- SrSeO3 (Pnma), substitutional sulfur impurity at the selenium site, 1 out of 8: r²SCAN+rVV10 substitution energy -1.61 eV
- MoNaO2 (P-1), substitutional tantalum impurity at the molybdenum site (site 2 of 2), 1 out of 8: PET-OMAD-S (machine-learned potential) (remark: doubtful) substitution energy -1.52 eV
- In2AsSb (Pm), substitutional phosphorus impurity at the antimony site (site 3 of 3), 1 out of 6: r2SCAN meta-GGA substitution energy -0.22 eV
- Bi4STe5 (P1), substitutional arsenic impurity at the tellurium site (site 5 of 5), 1 out of 15: r²SCAN+D3(BJ)-ATM substitution energy 1.18 eV
- CaSrGe (P31m), substitutional lanthanum impurity at the strontium site, 1 out of 9: BEEF-vdW (remark: doubtful: it includes the strain energy of another functional's geometry) substitution energy 0.17 eV
- MgZn2O3 (P3m1), Ga substituting for Zn (site 4 of 4), 1 in 16: DFT (PBEsol) (remark: doubtful) substitution energy -0.24 eV
- V2Ti2GeSi (P4mm), substitutional tungsten impurity at the vanadium site, 1 out of 8: MS1 (remark: doubtful: it includes the strain energy of another functional's geometry) substitution energy 0.53 eV
- Pd3Au12In (P4/mmm), Ni substituting for Pd (site 1 of 2), 1 in 6: DFT (PBEsol) substitution energy 0.70 eV
- A15 Nb3Sn (Pm-3n), Ge substituting for Nb, 1 in 24: r2SCAN meta-GGA substitution energy 0.18 eV
- Ga7N2P2As3 (P1), substitutional carbon impurity at the nitrogen site (site 2 of 2), 1 out of 4: r2SCAN meta-GGA (remark: doubtful) substitution energy 1.73 eV
- Bi2Au3Na2Rb (R-3m), substitutional strontium impurity at the rubidium site, 1 out of 4: N12 substitution energy -0.35 eV
- Al3InP3As (P1), substitutional germanium impurity at the aluminum site (site 2 of 3), 1 out of 12: DFT-LDA (remark: doubtful: it includes the strain energy of another functional's geometry) substitution energy 2.00 eV
- In3Sn4 (I4/mmm), Si substituting for In (next to 8 In and 4 Sn), 1 in 15: r2SCAN meta-GGA (remark: doubtful: it includes the strain energy of another functional's geometry) substitution energy 1.04 eV
- PtTe2 (P-3m1), substitutional scandium impurity at the platinum site, 1 out of 9: PET-OMat-S (machine-learned potential) substitution energy -0.43 eV
- cubic perovskite SrFeO3 (Pm-3m), Sb substituting for Fe, 1 in 7: r²SCAN+rVV10 substitution energy -0.55 eV
- InHg2CuS4 (Pmn2_1), substitutional lead impurity at the copper site, 1 out of 4: r²SCAN+rVV10 substitution energy 1.11 eV
- In4AgZr5 (P4/mmm), substitutional mercury impurity at the indium site (site 1 of 2), 1 out of 16: r2SCAN meta-GGA substitution energy 0.34 eV
- Au4Ag7 (P-6m2), Pt substituting for Au (11-fold site), 1 in 16: r2SCAN meta-GGA substitution energy 0.06 eV
- Ag2CO3 (P21/m), Ge substituting for C, 1 in 6: DFT-LDA (remark: doubtful: it includes the strain energy of another functional's geometry) substitution energy 0.45 eV
- Mg2SiO4 (Cmc2_1), substitutional germanium impurity at the magnesium site (6-fold site), 1 out of 20: optPBE-vdW substitution energy 5.42 eV
- GaZn2AgSe4 (I-42m), substitutional chlorine impurity at the selenium site, 1 out of 16: DFT (PBEsol) substitution energy 0.79 eV
- Mn2WSi (P4/mmm), substitutional gallium impurity at the silicon site, 1 out of 8: r²SCAN+rVV10 substitution energy 0.92 eV
- Hg4S2SeTe (Pmm2), As substituting for Se, 1 in 4: r²SCAN+SOC (remark: doubtful: it includes the strain energy of another functional's geometry) substitution energy 1.12 eV
- ZnAu3Ba4 (Pmm2), substitutional gallium impurity at the zinc site, 1 out of 4: DFT-LDA (remark: doubtful: it includes the strain energy of another functional's geometry) substitution energy -0.68 eV
- stannite HgCu2SiTe4 (I-42m), substitutional platinum impurity at the silicon site, 1 out of 5: r²SCAN+SOC substitution energy 0.49 eV
- PdMgSrGe2 (I-4m2), substitutional indium impurity at the palladium site, 1 out of 5: AM05 (remark: doubtful: it includes the strain energy of another functional's geometry) substitution energy 0.65 eV
- In6Sn (R-3), Cd substituting for Sn, 1 in 5: r2SCAN meta-GGA (remark: doubtful: it includes the strain energy of another functional's geometry) substitution energy -0.02 eV
- CdHg2ZnS4 (R3m), Al substituting for Zn, 1 in 4: optB88-vdW substitution energy -0.22 eV
- bridgmanite (MgSiO3) (Pnma), Se substituting for O (4-fold site), 1 in 24: DFT (PBEsol) substitution energy 8.18 eV
- SnGe2Si3N8 (R-3m), substitutional oxygen impurity at the nitrogen site (next to 1 Ge and 3 Si), 1 out of 16: BLYP+D3(BJ) (remark: doubtful: it includes the strain energy of another functional's geometry) substitution energy -1.39 eV
- Hf2CSe (R3m), substitutional tin impurity at the hafnium site (site 1 of 2), 1 out of 14: HSE06 hybrid DFT (remark: doubtful: it includes the strain energy of another functional's geometry) substitution energy 5.40 eV
- Y2Pd5Cu5 (Pmmm), Cd substituting for Pd (next to 4 Cu, 5 Pd and 3 Y), 1 in 10: r²SCAN+rVV10 substitution energy 0.84 eV